formula & symmetry & theory & softest optical mode frequency at q = 0 (negative if unstable) [1/cm] \\
\hline
LaAg2BiS4 & P2/m & MACE-MPA-0 (machine-learned potential) & 21.89 \\
Ta4Si3P & R-3m & DFT (PBEsol) & 75.16 \\
Ag3NbS3Se & R3m & PET-OMat-S (machine-learned potential) & 45.63 \\
V5Pd7 & C2/m & PET-OMat-S (machine-learned potential) & 75.74 \\
Mg2Hg2SeTe3 & P3m1 & MACE-MPA-0 (machine-learned potential) & 23.21 \\
Hf2RePt & P4/mmm & PET-OMAD-S (machine-learned potential) & 94.92 \\
TaIr & Cmcm & HSE03 & 115.5 \\
Ru7Ga3 & C2/m & MACE-MPA-0 (machine-learned potential) & -83.28 \\
YTaGa & P4/nmm & DFT (PBEsol) & 96.16 \\
ScAgLiAl & F-43m & MACE-MPA-0 (machine-learned potential) & 160.5 \\
CrOs3 & Pmmn & DFT (PBEsol) & 118.2 \\
Ta5TiGa2C2 & Amm2 & DFT (PBEsol) & 95.25 \\
Ta4V & I4/m & PET-OMat-S (machine-learned potential) & 93.08 \\
Fe3CoNi2 & C2/m & DFT (PBEsol) & 161.3 \\
Ba2In2P2O & I4/mmm & MACE-MPA-0 (machine-learned potential) & -61.30 \\
Sc3Ag2Si4 & C2/m & SevenNet-l3i5 (machine-learned potential) & 65.71 \\